Simulation summary

r2SCAN molecular dynamics predicts that a lattice Se atom given an initial recoil energy in WSe2 (tungsten(IV) selenide) (2H phase, W coordination 3, 150 atoms, 0 K, r2SCAN+rVV10 a and c, recoil ~3° from the direction of one bond, toward the neighbour, 3° from the nearest bond, polar angle 46° from c, impact parameter 0.1 Å relative to the W atom 2.5 Å ahead, one trajectory, recoil energy 35.7 eV) has a displacement of the primary knock-on atom from its lattice site at 692.94 fs of 0.40 Å and a displacement of the primary knock-on atom from its lattice site at 1040.77 fs of 0.66 Å.